ThS [Fm-3m], (110) surface, 4.0 Å film by DFT-PBEsol -> E_surf 1.45 J/m2
SiTi [Cmmm], (1 0 0) facet, thickness t = 7.3 Å by PET-OMAD-S (machine-learned potential) -> E_surf 1.65 J/m2
AlF4K [I-4m2], (1 0 0) facet, thickness t = 18.3 Å by r2SCAN+rVV10 -> E_surf 0.30 J/m2
HfCoSi [F-43m], (110) surface, 4.1 Å film by r2SCAN+rVV10 (remark: doubtful: it includes the strain energy of another functional's geometry) -> E_surf 2.17 J/m2
ordered FeSe0.5Te0.5 [Pmmn], (1 0 0) facet, thickness t = 3.9 Å by MACE-MPA-0 (machine-learned potential) -> E_surf 0.09 J/m2
Mg4CdSe5 [R3m], (11-20) surface, 6.4 Å film by AM05 (remark: doubtful: it includes the strain energy of another functional's geometry) -> E_surf 0.49 J/m2
CoNiSi4 [P4/mmm], (101) surface, 6.2 Å film by BLYP (remark: doubtful: it includes the strain energy of another functional's geometry) -> E_surf 0.78 J/m2
Ag2AuTi [P4/mmm], (1 1 0) facet, thickness t = 4.8 Å by SevenNet-0 (machine-learned potential) -> E_surf 0.66 J/m2
CuGaSSe [Cc], (0 1 0) facet, thickness t = 7.7 Å by DFT-PBEsol -> E_surf 0.45 J/m2
tetragonal C2La, (0 0 1) facet, thickness t = 16.3 Å by WC (remark: doubtful: it includes the strain energy of another functional's geometry) -> E_surf 0.93 J/m2
Cd5SSe4 [Imm2], (100) surface, 4.3 Å film by PET-OMat-S (machine-learned potential) -> E_surf 0.22 J/m2
θ-Al2Cu, (1 0 0) facet, thickness t = 15.2 Å by DFT-r2SCAN -> E_surf 1.48 J/m2
COTi2 [R-3m], (11-20) facet, thickness t = 9.0 Å by MACE-MPA-0 (machine-learned potential) -> E_surf 2.65 J/m2
CLaLi3Se [P3m1], (11-20) facet, thickness t = 8.1 Å by AM05 (remark: doubtful: it includes the strain energy of another functional's geometry) -> E_surf 0.65 J/m2
η-MgZn2 [P63/mmc], (10-10) surface, 4.5 Å film by DFT (LDA) (remark: doubtful: it includes the strain energy of another functional's geometry) -> E_surf 1.35 J/m2
AlMoTi2 [Fm-3m], (1 1 0) facet, thickness t = 4.4 Å by PET-OMat-S (machine-learned potential) -> E_surf 1.95 J/m2
TiNbN2 [I41/amd], (001) surface, 8.6 Å film by DFT-PBEsol -> E_surf 1.49 J/m2
NiPtSi2 [Pmn2_1], (1 0 0) facet, thickness t = 5.2 Å by DFT-PBEsol -> E_surf 1.85 J/m2
PW [I4_1md], (1 1 0) facet, thickness t = 4.5 Å by SevenNet-l3i5 (machine-learned potential) -> E_surf 1.35 J/m2
LiNa2O6Rh3 [C2/m], (0 1 0) facet, thickness t = 14.1 Å by revPBE (remark: doubtful: it includes the strain energy of another functional's geometry) -> E_surf 1.55 J/m2
fluorite CdF2, (1 1 1) facet, thickness t = 12.5 Å by WC (remark: doubtful: it includes the strain energy of another functional's geometry) -> E_surf 0.53 J/m2
NTi [P6_3/mmc], (10-10) facet, thickness t = 10.1 Å by DFT-r2SCAN (remark: doubtful: it includes the strain energy of another functional's geometry) -> E_surf 2.33 J/m2
CSi7 [R3m], (11-20) facet, thickness t = 9.1 Å by PET-OMat-S (machine-learned potential) -> E_surf 0.99 J/m2
Pb4SnSe5 [I4/mmm], (100) surface, 4.3 Å film by DFT-PBEsol -> E_surf 0.27 J/m2
C2Ca-II, (0 1 0) facet, thickness t = 4.1 Å by DFT (LDA) (remark: doubtful: it includes the strain energy of another functional's geometry) -> E_surf 0.99 J/m2
L10 AuCu [P4/mmm], (1 1 0) facet, thickness t = 12.1 Å by PBE+D3(BJ) (remark: doubtful: it includes the strain energy of another functional's geometry) -> E_surf 1.82 J/m2
FeLiSSe [P3m1], (11-20) facet, thickness t = 3.5 Å by DFT-PBEsol (remark: doubtful: it includes the strain energy of another functional's geometry) -> E_surf 0.16 J/m2
NaCl-type SeSn, (0 0 1) facet, thickness t = 17.8 Å by MS2 -> E_surf 0.19 J/m2
PtNi3 [C2/c], (001) surface, 3.7 Å film by MEAM (force field) -> E_surf 1.92 J/m2
TaAs [P-6m2], (11-20) surface, 8.4 Å film by DFT-PBEsol -> E_surf 2.24 J/m2
AlAs, (1 1 0) facet, thickness t = 8.1 Å by vdW-DF-C09 (remark: doubtful: it includes the strain energy of another functional's geometry) -> E_surf 0.97 J/m2
ScIn2Cu3O6 [C2/m], (010) surface, 4.9 Å film by r2SCAN+D3(BJ)-ATM (remark: doubtful: it includes the strain energy of another functional's geometry) -> E_surf 1.25 J/m2